Simulation summary

Nitrogen substituting for oxygen (NO) (site 2 of 3) in β-MgSO4 (6.25% N) was studied in DFT-LDA, where its total spin magnetic moment of the cell equals 1 Bohr magnetons and its maximum spin magnetic moment on a single atom equals 0.625 Bohr magnetons. Bismuth substituting for vanadium (Bi_V) in HfVO4 (Pmn2_1) (1 in 4) was studied in r2SCAN meta-GGA (remark: doubtful), where its energy of substitution equals 4.34 eV. Within DFT (PBE), TiSiC2 (P6_3mc) (remark: doubtful) is found to have a one-third of the trace of the high-frequency dielectric tensor of 12.77 and a long-wavelength index of refraction (isotropic average) of 3.573. A neutral cobalt antisite on the nickel site (CoNi) in Co2NiSi6 (P-3m1) (36-atom cell, from the pure elements) was studied in PET-OMat-S (machine-learned potential), where its E_form equals -0.19 eV. A 2D slab of VSnS4 (C2/m) (1 layer) was studied in DFT-LDA (remark: doubtful: it includes the strain energy of another functional's geometry), where its heat of formation equals -0.58 eV atom⁻¹. Within r²SCAN+rVV10, a 2D slab of Ge2Sb4SeTe7 (Cm) (2 layers) (remark: doubtful) is found to have a work function Φ of 4.26 eV. Within HSE06 hybrid DFT, the (010) face of KScBr4 (Cmmm) (10.6 Å film) is found to have a computed E_gap of 3.90 eV. A neutral manganese antisite on the magnesium site (MnMg) (site 3 of 3) in MgMnTe2 (P3m1) (36-atom cell) was studied in DFT (PBEsol), where its total spin magnetic moment of the cell equals 50 Bohr magnetons and its maximum spin magnetic moment on a single atom equals 4.322 Bohr magnetons. Within GFN1-xTB (tight binding), a neutral vacancy on the carbon sublattice (VC) (site 2 of 4) in NbSi3C4 (P3m1) (32-atom cell) is found to have an average DOS within approximately ±0.4 eV of the Fermi level of 0.579 states/eV per atom. Al3P2As (Cm) was studied in MACE-MPA-0 (machine-learned potential), where its volume per atom equals 21.5 A^3/atom. Within WC, the (100) face of TiWNi4 (C2/m) (15.7 Å film) is found to have an average DOS within approximately ±0.2 eV of the Fermi level of 0.856 states/eV per atom. Within HSE03, a sheet of ScGeBiTe4 (remark: doubtful) is found to have a conduction band minimum below the vacuum level of 4.88 eV.